Simulation summary

| Formula | Space group | Theory | Density of states N(E) averaged over approximately EF ± 0.2 eV [states/eV per atom] | Maximum local spin moment [μB] |
|---|---|---|---|---|
| RuFeCTe | Pmn21 | revPBE | 0.722 | 1.822 |